Computed values

* ABC-type thermal ALD of Rh on Rh(100) with Rh(EtCp)(chd) (A), O2 (B) and H2 (C), doses: 10 Pa for 2 s then 100 Pa for 10 s then 100 Pa for 10 s, with 5 s purges, chd: 1,3-cyclohexadiene: a mean-field microkinetic model on rev-vdW-DF2 (worse than guessing on published processes) (remark: this model missed its lab check; the model has no sink for the precursor's carbon, so any that stays limits growth; saturation is unsure, as dense layers rebuild the surface; no growth of Rh; that may be false, as this functional puts deposition too far uphill) net number of Rh atoms deposited per unit area per cycle at 100 °C 0.00 atoms/nm²